Simulation summary

Formula & Symmetry & System & Theory & Result \\
\hline
ZrHfO$_4$ & Pc & complex of hafnium-site yttrium and oxygen-site nitrogen ($\mathrm{Y_{Hf}}$–$\mathrm{N_{O}}$), polar orthorhombic, layer-by-layer Hf/Zr ordering on (001), defect charge +3, total spin 1/2, O site (nearest neighbors: 2 Hf + 1 Zr, avg. 2.11 Å), defect point group ≈ C1 & DD-PBE0 on HSE06 geometries & net unpaired spin on all hafnium atoms combined 0.01 electrons; net unpaired spin on all nitrogen atoms combined 0.54 electrons; net unpaired spin on all oxygen atoms combined 0.42 electrons; net unpaired spin on all yttrium atoms combined 0.02 electrons; net unpaired spin on all zirconium atoms combined 0.02 electrons \\
monoclinic HfO2 & P21/c & In on Hf's site next to Zr on Hf's site, charge +1, spin 1, about C1 symmetry & r2SCAN on HSE06 geometries & net unpaired spin on all hafnium atoms combined -0.06 electrons; net unpaired spin on all indium atoms combined 0.00 electrons; net unpaired spin on all oxygen atoms combined 2.08 electrons; net unpaired spin on all zirconium atoms combined -0.02 electrons \\